Calculated properties

With ωB97X-D3(BJ), we obtain for the reactant complex of the gas-phase protolysis Sc(MeCp)3 + N2H4 → Sc(NH2NH)(MeCp)2 + MeCpH (singlet; MeCpH: 1-methylcyclopentadiene) a r(H–C) for the bond made in the reaction of 2.28 Å and a MBO(H–C) for the bond formed during the reaction of 0.06. Calculations on the SiCl(CH3)(NH2)2 + NH3 → SiCl(NH2)3 + CH4 TS (protolysis, gas phase) (singlet path) with ωB97X-D3(BJ) yield a length of the developing hydrogen–carbon bond of 1.47 Å and a BO_Mayer(H–C) of the forming bond of 0.39. With ωB97X-D3(BJ), we obtain for the encounter complex of Al(C2H5)3 and CH3C(O)OH in the gas-phase protolysis yielding Al(CH3C(O)O)(C2H5)2 and C2H6 (singlet) a r(H–C) for the bond made in the reaction of 1.96 Å and a MBO(H–C) for the bond formed during the reaction of 0.10. Calculations on the pre-reaction complex of the gas-phase protolysis Nb(CH3)3Cl2 + HCOOH → Nb(HCOO)(CH3)2Cl2 + CH4 (singlet) with ωB97X-D3(BJ) yield a r(H–C) for the bond made in the reaction of 3.51 Å and a MBO(H–C) for the bond formed during the reaction of 0.00. Calculations on the transition state of the gas-phase protolysis Sn(CH3)3I + HI → Sn(CH3)2I2 + CH4 (singlet path) with ωB97X-D3(BJ) yield a length of the developing hydrogen–carbon bond of 1.44 Å and a BO_Mayer(H–C) of the forming bond of 0.32. With ωB97X-D3(BJ), we obtain for the transition state of the gas-phase reaction Ru(dmpd)2 + Si(OH)(NH2)3 → Ru(OSi(NH2)3)(dmpd) + Hdmpd (singlet path; second reactant: a molecular model of a silanol on nitride; surface modeled: silicon nitride; Hdmpd: 2,4-dimethyl-1,3-pentadiene, dmpd: 2,4-dimethylpentadienyl) a length of the developing hydrogen–carbon bond of 1.35 Å and a BO_Mayer(H–C) of the forming bond of 0.60.